Calculated properties

According to DFT-HSE06, As on O's site in monoclinic ZrO2 in P21/c (on the O site with 3 Zr neighbours at a mean 2.09 Å, net spin 0 μB at charge +1 and 1 μB at charge 0, in a metastable form at charge +1) (remark: it has rearranged away from the named sites; one charge is never the lowest (negative U); the carrier changes its orbital on the way; the host also self-traps holes; such barriers missed their lab check, and real ones can be far lower) has a ΔE_b for hole capture, q = 0 (classical, from potential energy curves along the configuration coordinate) of 1.70 eV and an activation barrier for capture of a hole at charge 0, Marcus model of 0.73 eV. At the RPBE//rev-vdW-DF2 level, WO2Cl2 on tetragonal WSi2(112), Si-terminated, precovered with N(CH3)2 (4.0 nm⁻²) (simulation cell of 1.24 nm² in the surface plane) (remark: the same calculation in rev-vdW-DF2 missed its lab check on clean surfaces; the surface itself rearranges; the layer rearranges into a higher form than its reference, and a lower one may exist; it may split as it lands) shows an adsorption energy difference from the bare surface (positive if weaker) of 2.84 eV. According to ωB97M-V/SMD//B3LYP-D4 with 12 explicit outer waters, the ionization equilibrium [Mn(CH2N5)(H2O)5]⁺ ⇌ H⁺ + [Mn(CH2N5)(OH)(H2O)4] in aqueous media (ligand, in any protonation state: 5-aminotetrazolate) (remark: this method missed its lab check; the method's mean absolute error on like measurements is 1.6 log units) has an acid dissociation exponent at 25 °C of 9.5 and a Δ_rG° at 25 °C of 54.3 kJ mol⁻¹. According to PBEsol on rescaled r2SCAN geometries, cleavage through a sheet of Cu on Mo sites in the (100) plane of Mo in Im-3m (2.52 Cu per nm² or 1 per 4 primitive cells of the plane, neutral cell, cut between atomic planes 1.58 Å apart) (remark: the same calculation in r2SCAN missed its lab check; may be of another magnetic state) has a change in relaxed ideal work of fracture per Cu atom (energy at the new surface minus that in the bulk, negative if embrittling) of -1.97 eV and a relaxed (W_sep − W_sep,pure)/W_sep,pure of -11.4 %. According to r2SCAN+rVV10, WF6 adsorption on AlN(10-10) bearing Al–NH2 and N–H terminations, one per top atom (non-dissociative adsorption, θ = 1.08 nm⁻²) (remark: at best metastable, as a reacted form is lower in r2SCAN+rVV10; a bond of the surface opens) has an E_def(surface) of 3.19 eV, an adsorbate preparation energy of 3.39 eV, an interaction energy between the deformed adsorbate and the deformed surface of -7.94 eV and a dispersion component of the adsorption energy from the nonlocal correlation functional of -0.40 eV. At the RPBE//rev-vdW-DF2 level, COOH adsorbed on the Rh(111) surface with 1.3 preadsorbed acetylacetonate ligands per nm² (1.57 nm² cell, acac: acetylacetonate) (remark: the same calculation in rev-vdW-DF2 missed its lab check on clean surfaces) shows a formation energy referenced to gas-phase H2O, CH4 and H2 of 1.90 eV. According to DFT-r2SCAN, a Ga atom (bonded to 4 O; 2.92 Å from the defect) at interstitial H (charge -1; as a hydroxyl; nearest metals Zn at 2.6 Å, In at 2.7 Å, Ga at 2.8 Å, In at 2.9 Å and In at 2.9 Å) in amorphous phase of In-Ga-Zn-O with 5:1:6 cation stoichiometry (remark: such values missed their lab check; a learned potential made the glass; it may ionize in a larger cell; metals trap two of the electrons, and in HSE06 such forms are almost never as stable as charge +1) has a ⁷¹Ga QCC (C_Q) of -15.9 MHz and an asymmetry η_Q of the quadrupole coupling tensor of 0.88. According to HSE06 on r2SCAN geometries, 4H-SiC (P63mc) with V on 6.25% of the Si sites (3.0×10²¹ cm⁻³) (periodic array of neutral dopants, site beside 4 C (quasi-cubic), at the undoped r2SCAN lattice, no spin-orbit coupling) (remark: not checked against measurements) has a centre energy of the second-lowest majority-spin V d band in the conduction band relative to E_v of 3.88 eV, a bottom of the second-lowest majority-spin V d level in the conduction band above the valence band edge of 3.74 eV, an upper band edge of the 2nd-lowest V d level (majority spin) in the CB above the VB edge of 4.01 eV, a fractional occupancy of the second-lowest V d-derived level in the conduction band, majority spin of 0.0 % and a fraction of the second-lowest majority-spin V d conduction-band state localized on V of 56 %.